Computed values

According to PBEsol, AlCaLi₂S₄ in I4̄2m, #121 has a cell volume per atom of 18.9 Å³/atom. At the r2SCAN+D3(BJ) level, ZrSe2I2 in C2/m shows a lowest zone-centre optic mode frequency (negative when imaginary) of 45.62 1/cm. At the PBEsol level, MgOsO4 in Pnc2 shows an elastic Debye temperature θ_D of 520.1 K. At the MACE-MPA-0 (machine-learned potential) level, Ga4AlSb5 in Imm2 shows a lowest zone-centre optic mode frequency (negative when imaginary) of 46.09 1/cm. At the HSE06 level, GaHfTa in Fmmm, #69 shows a calculated band gap E_g of 0.00 eV. According to LDA, CdMgO₄Zn₂ in Amm2, #38 has a m_h* (harmonic average over directions) of 0.452 mₑ. At the HSE06 level, Ta5Pt in C2/m (+1.5% biaxial strain in the (100) plane) shows a calculated band gap E_g of 0.00 eV. At the HSE06 level, AlPt₆Ta in P4/mmm, #123 (remark: without LO-TO splitting) shows a top zone-centre optical mode of 238 1/cm. According to HSE12s+SOC, CHfMo₂N₂ in I4mm, #107 (on the lattice of HfNb2CN2) has an electronic density of states near the Fermi level (within about 0.2 eV) of 0.339 states/eV per atom. According to HSE06, BeS₂SeZn₂ in P3m1, #156 has a calculated E_g (direct) of 3.161 eV and a m_h* (harmonic average over directions) of 0.388 mₑ. According to HSE06, CoCrLa₂O₆ in R3̄, #148 has a m_h* (harmonic average over directions) of 2.538 mₑ, a max. Γ phonon freq. (computed cell) of 729.2 1/cm, a largest atomic spin magnetic moment of 3.179 μ_B and an energy of mixing ΔE_mix (reference states: LaCoO₃ and LaCrO₃, both in space group R3̄c) of 3.209 meV atom⁻¹. In the lab, unstrained CaSiO3 (pseudowollastonite, C2/c) shows a refractive index of 1.611 (at 589 nm). According to r2SCAN+D3(BJ)-ATM, two-layer pseudowollastonite (monocalcium silicate) (-1.2% uniaxial strain along [001]) has a mean clamped-ion dielectric constant of 2.717 and a zero-frequency electronic refractive index (directional average) of 1.648. At the PBEsol level, CoIn₄ in I4/mmm, #139 shows a volumetric mass density of 7.723 g/cc, a mean NN distance of 2.639 Å, a lattice parameter along the a axis of 4.310 Å, a c-axis length of 11.99 Å and an average In-site bond length (9 nearest neighbors) of 3.079 Å. At the PBEsol level, F₆MoSr in I4/m, #87 (+2% uniaxial strain along [110]) (remark: without LO-TO splitting) shows a top zone-centre optical mode of 624 1/cm. According to GW (G0W0 from r2SCAN), SSeTi in Pnma, #62 (on the lattice of ZrSSe) has a calculated E_g (direct) of 1.302 eV. According to rev-vdW-DF2, Ba₂IrNZn in P4/mmm, #123 (+1% uniaxial strain along [110]) has a lowest zone-centre optic mode frequency (negative when imaginary) of 17.71 1/cm. At the vdW-DF3-opt2 level, TaTi3Ge2 in I4mm shows a formation energy of -0.54 eV per atom. At the RS-DDH level, NaCl-type barium monotelluride (+1.5% biaxial strain in the (001) plane) shows a calculated band gap E_g of 2.60 eV. According to r²SCAN, ScVO₄ (scandium orthovanadate) in P2/c, #13 (remark: doubtful) has a m_h* (harmonic average over directions) of 1.450 mₑ. At the LDA level, Bi₂Hf₃ in R3̄m, #166 shows a cell volume per atom of 23.7 Å³/atom. At the HSE06 level, TiTa2W3 in P4/mmm shows a calculated band gap E_g of 0.00 eV. According to HISS, V5Si in R-3m (remark: doubtful: the cells may differ in a second way, such as a distortion that only some of them made, so their differences needn't come from the stated change) has a lowest zone-centre optic mode frequency (negative when imaginary) of -41.93 1/cm. At the r2SCAN+D3(BJ) level, Mo₂S₈TaW in P3m1, #156 (+1.5% biaxial strain in the (0001) plane) shows a (0001) out-of-plane strain of -0.477 %. According to PBEsol, VMn2Al in Fm-3m (remark: doubtful; without LO-TO splitting) has a top zone-centre optical mode of 384 1/cm. According to HISS, Ag₂Ti in P4/nmm, #129 has an elastic modulus C44 of 48.76 GPa, a ν (Hill average) of 0.312, a speed of sound (longitudinal, polycrystalline) of 4.349 km s⁻¹, a speed of sound (shear waves, polycrystal) of 2.272 km s⁻¹ and an elastic Debye temperature θ_D of 291.7 K. At the HSE06 level, ScIrGa2 in Cmcm (at 1.5 GPa) shows a calculated band gap E_g of 0.00 eV. At the DD-RSH-CAM level, ordered In₀.₂₅Al₀.₇₅S in P6₃mc, #186 shows a calculated E_g (direct) of 3.522 eV. According to optPBE-vdW, As₂KMg₄P in P4/mmm, #123 has an elastic modulus C13 of 8.84 GPa, an elastic modulus C33 of 45.55 GPa, an elastic modulus C44 of 2.39 GPa and a ν (Hill average) of 0.317. According to SG4, AlAsGa₆Sb₆ in Imm2, #44 (remark: doubtful: the gap is so narrow that the bands may be inverted) has a m_e* of 0.02 mₑ. According to r²SCAN, Ba2Ag2O3 in C2/m has a calculated band gap E_g of 2.14 eV. According to DD-RSH-CAM, Lu2AlGaN4 in C2/m has a calculated band gap E_g of 2.56 eV. At the LDA level, ordered In₀.₂₅Al₀.₇₅P in Amm2, #38 shows a cell volume per atom of 21.1 Å³/atom.